Calculated properties

Compound  Space group  Theory  Result  experiment
RhVTe4  Cm  r2SCAN+rVV10  rhodium electric field gradient (Vzz) 1.96 ×10²¹ V/m²; electric field gradient asymmetry η at the rhodium nucleus 0.16; vanadium electric field gradient (Vzz) 2.04 ×10²¹ V/m²; electric field gradient asymmetry η at the vanadium nucleus 0.56; size of the V NMR quadrupolar coupling CQ 2.56 MHz; highest V NQR frequency 0.531 MHz  -
Pd2PtCu3  Cmmm  r2SCAN  N(EF) with SOC 0.59 per eV per atom  -
Al₃AuCa₃Ge₂  P6̄2m, no. 189  r2SCAN  N(EF) with SOC 0.13 per eV per atom  -
Y2GeSi  Pmc21  r2SCAN  ⟨ε2^inter⟩ (800–2500 nm) 18  -
TiMg₃₀SrO₃₂  P4/mmm, no. 123  r2SCAN+U  size of the Ti NMR quadrupolar coupling CQ 34.8 MHz; highest Ti NQR frequency 7.45 MHz  -
V3Se4  C2/m  r2SCAN  44 component of the elastic stiffness tensor in Voigt notation 59.0 GPa; 55 component of the elastic stiffness tensor in Voigt notation 56.3 GPa; 66 component of the elastic stiffness tensor in Voigt notation 51.2 GPa; 15 component of the elastic stiffness tensor in Voigt notation -7.3 GPa; 25 component of the elastic stiffness tensor in Voigt notation 10.7 GPa; 35 component of the elastic stiffness tensor in Voigt notation 16.7 GPa  -
Al₂MgLa₃O₉  P3̄m1, no. 164  r2SCAN  average La Bader charge 2.16 e; average Mg Bader charge 1.75 e; average Al Bader charge 2.59 e; average O Bader charge -1.49 e  -
bismuth tellurobromide (BiTeBr)  P3m1, no. 156  HSE06  theoretical band-gap energy 1.71 eV  band gap 0.47 eV (295 K, indirect, absorption edge)
LiNbO3-type magnesium titanate  -  r2SCAN  mean atoms-in-molecules (AIM) basin volume for Mg 4.6 Å³; mean atoms-in-molecules (AIM) basin volume for Ti 7.0 Å³; mean atoms-in-molecules (AIM) basin volume for O 13.1 Å³  -
SnIr₄Mg₅  C2/m, no. 12  r2SCAN  C_abs/V of a small sphere in water (400–700 nm) 21 μm²/μm³; C_abs/V of a small sphere in water (700–1350 nm) 4.8 μm²/μm³  -
silver hexafluoroarsenate (AgAsF₆)  P3̄1c, no. 163  r2SCAN shifted to the HSE06 gap  refractive index perpendicular to the c axis at 589 nm 1.49; nc(589 nm) 1.50  -
GaAuBa₂  P2₁/m, no. 11  r2SCAN  4p-projected electron count per Ga site in the occupied bands 3.2; EF-referenced center of mass of the occupied Ga 4p partial DOS -1.44 eV  -